Within DFT (r2SCAN), Sr2MgAg6 (space group P-3m1) is found to have a mean imaginary dielectric constant ε₂ due to interband transitions at wavelengths of 800 to 2500 nm of 39.
RhMg2Ca3 (space group C2/c) was studied in DFT (r2SCAN), where its bare Drude plasma energy equals 3.49 eV, its minimum unscreened ħω_p over polarizations equals 3.15 eV, its position of the lowest plasmon resonance equals 10.18 eV, its quasi-static Q_LSPR (−ε1/ε2) at 633 nm equals 0.61, its absorptance averaged over the solar spectrum in the opaque limit equals 34 % and its visible light transmittance of a 10 nm film equals 39 %.